First-principles data

crystal	symmetry	case	method	formation energy [eV per atom]
K4SnSe4	Pnma	-	r2SCAN+rVV10	-1.21
Ca2CuAg	Amm2	-	r²SCAN	-0.19
Os2Zn2B	Cmcm	-	r²SCAN	0.03
Fe3Ir2	C2/m	-	r²SCAN	-0.09
Tc$_{3}$NaP$_{2}$	No. 12	-	r²SCAN	-0.40
LaTe3	Cmcm	-	rev-vdW-DF2	-1.10
NbSm$_{3}$O$_{7}$	No. 63	-	r²SCAN	-3.57
YMoN2	P63/mmc	-	r²SCAN	-0.97
La2Si5	Cmmm	-	r2SCAN+rVV10	-0.41
La$_{3}$Ca$_{2}$Ge$_{3}$	No. 193	-	r²SCAN	-0.84
olivine-type Ca$_{2}$SiSe$_{4}$	-	-	r2SCAN+rVV10	-1.54
Mo$_{7}$WCu$_{16}$O$_{32}$	No. 23	-	r2SCANh	-1.37
Sb$_{8}$Te$_{3}$	No. 166	-	r2SCAN+rVV10	-0.06
Ca$_{3}$ScB$_{3}$O$_{9}$	No. 148	-	r²SCAN	-3.17
Zr$_{5}$C$_{4}$	No. 166	-	GGA-PBEsol	-0.84
GaY$_{6}$Te$_{3}$S$_{2}$	No. 12	-	r2SCAN+rVV10	-1.72
Ti$_{7}$ZrN$_{8}$	No. 225	-	GGA-PBEsol	-1.89
MnVP$_{2}$	No. 26	-	r²SCAN	-0.71
Li18Ta17TcO36	Cm	no spin	r²SCAN	-2.53
Pr$_{2}$N	No. 166	-	r2SCAN+rVV10	-1.01
Sr3RhZn3	C2/m	-	r²SCAN	-0.30
Al$_{3}$BC$_{3}$	No. 194	-	r2SCAN+rVV10	-0.21
Ga$_{4}$Mg$_{7}$	No. 187	-	r²SCAN	-0.14
CeMn2Ge4O12	P4/nbm	-	r2SCAN+U	-2.25